bare Ru(0001), N atom (bonded to 2 C, and to Ru of the surface) of intact adsorbed pyridine, coverage 0.99 per nm² | PBEsol ΔSCF on r2SCAN+rVV10 geometries (remark: its lab check passed, but had no case like this) | Fermi-referenced N 1s XPS binding energy calibrated to a single measured peak: 398.25 eV